DFT results

rhombohedral CaYPS (R3m) by RPA@r2SCAN -> formation energy from the elements -2.1 eV/atom
rhombohedral CaLa₂TiO₆ (R3) by MACE-MPA-0+D3(BJ) (machine-learned potential) -> formation energy from the elements -3.5 eV/atom
tetragonal ScHfO (P4/nmm) by optB86b-vdW -> formation energy from the elements -2.1 eV/atom
tetragonal Cu₃PSe₄ (I-42m) by PBEsol -> formation energy from the elements -0.1 eV/atom
PdCu4 (I4/m) by AM05 -> formation energy from the elements -0.1 eV/atom
rhombohedral LaYO₃ (R-3) by r²SCAN -> formation energy from the elements -3.7 eV/atom
tetragonal Ti₄MoAl₃ (I4/mmm) by LDA (remark: doubtful: it includes the strain energy of another functional's geometry) -> formation energy from the elements -0.4 eV/atom
tetragonal ZrPdGe₂ (P4/nmm) by LDA -> formation energy from the elements -0.7 eV/atom
orthorhombic ZrV₂C₂ (Immm) by r2SCAN+SOC -> formation energy from the elements -0.8 eV/atom
trigonal In₂Al₂N₃P (P3m1) by HSE06 -> formation energy from the elements -0.4 eV/atom
Pd2CuSn2 (P-3m1) by r2SCAN+SOC -> formation energy from the elements -0.3 eV/atom
cubic TiIrHgAl (F-43m) by rVV10 -> formation energy from the elements -0.3 eV/atom
orthorhombic BeHgMgSe₃ (Imm2) by PET-OMat-S (machine-learned potential) -> formation energy from the elements -0.7 eV/atom
monoclinic K₂WO₂F₄ (C2/m) by PBEsol -> formation energy from the elements -2.6 eV/atom
tetragonal CsLi₂TeBr (I4mm) by PBEsol -> formation energy from the elements -1.3 eV/atom
hexagonal CuAu (P6/mmm) by PET-OMat-S (machine-learned potential) -> formation energy from the elements 0.1 eV/atom [measured: CuAu (CuAu I, P4/mmm): formation enthalpy -17.9 kJ/mol, or -0.0929 eV/atom (298 K)]
tetragonal Ti₂PtAu (P4/mmm) by PBEsol -> formation energy from the elements -0.6 eV/atom
rhombohedral Al₄P₃Sb (R3m) by r2SCAN+SOC -> formation energy from the elements -0.6 eV/atom
trigonal InAl₂PAs₂ (P3m1) by TM -> formation energy from the elements -0.3 eV/atom
AuPd2Zn (I4/mmm) by r²SCAN -> formation energy from the elements -0.4 eV/atom
monoclinic AlGa₄NPAs₃ (Cm) by PBEsol -> formation energy from the elements -0.3 eV/atom
tetragonal MgSc₂SnN₄ (I-42m) by HSE06 -> formation energy from the elements -1.0 eV/atom
rhombohedral Sn₃Ge₃N₈ (R-3m) by PBEsol (remark: doubtful: two programs disagree under PBEsol) -> formation energy from the elements 0.0 eV/atom
monoclinic K₂NaTlI₄ (P2/m) by PET-OMat-S (machine-learned potential) -> formation energy from the elements -1.3 eV/atom
orthorhombic Ti₂NbAl₂ (Amm2) by HSE06 (remark: doubtful: it includes the strain energy of another functional's geometry) -> formation energy from the elements -0.3 eV/atom
monoclinic GdSiO (C2/m) by SevenNet-l3i5 (machine-learned potential) -> formation energy from the elements -2.2 eV/atom
rhombohedral Rb₄SeTe (R-3m) by vdW-DF3-opt1 -> formation energy from the elements -1.1 eV/atom
tetragonal Zn₃WN₄ (I-42m) by r2SCAN+D3(BJ)+SOC -> formation energy from the elements -0.4 eV/atom
CoSn4 (Ccce) by HSE06 -> formation energy from the elements 0.1 eV/atom
hexagonal MgCdI₂ (P6₃/mmc) by PBEsol -> formation energy from the elements -0.7 eV/atom
monoclinic Ga₂SeS (Cm) by PET-OMat-S+D3(BJ) (machine-learned potential) -> formation energy from the elements -0.6 eV/atom
rhombohedral Sn₃Ge₂ (R3m) by optPBE-vdW -> formation energy from the elements 0.0 eV/atom